Computed values

compound, symmetry, theory, mean electron mass [m_e]
niobium iron antimonide (NbFeSb), #216, r2SCAN, 0.35
Sr3Lu2O6, I4/mmm, r2SCAN, 0.43
barium aluminum chloride (BaAl2Cl8), #13, r2SCAN+rVV10, 0.60
B2SO6, #72, r2SCAN, 0.70
CsPaOBr4, #12, r2SCAN+rVV10, 36.00
Ag3SbCl2F6, #12, r2SCAN, 0.53
rubidium lithium manganese hydride (Rb2LiMnH6), #164, r2SCAN, 1.80
mercury phosphide (HgP2), #194, r2SCAN+rVV10, 0.23